According to DFT-r2SCAN, YZrFe8B2 in P6/mmm, #191 has an abs. cross section per particle volume (small sphere in water, 400–700 nm) of 14 μm²/μm³ and an abs. cross section per particle volume (small sphere in water, 700–1350 nm) of 4.6 μm²/μm³.
According to r2SCAN+rVV10, BaSnAsO in P6_3mc, #186 has a visible transmittance T_vis at a film thickness of 10 nm of 48 %, a hyperbolic window width of 0.94 eV and an avg. Im ε_inter for λ from 800 to 2500 nm of 0.00.
At the DFT-r2SCAN level, HfZr4Ru in C2/m, #12 shows a ρλ figure of merit along the worst transport axis of 23.8 ×10⁻¹⁶ Ω m².
At the DFT-r2SCAN level, ScCu2Al2 in I4/mmm shows a ρλ figure of merit along the worst transport axis of 14.5 ×10⁻¹⁶ Ω m².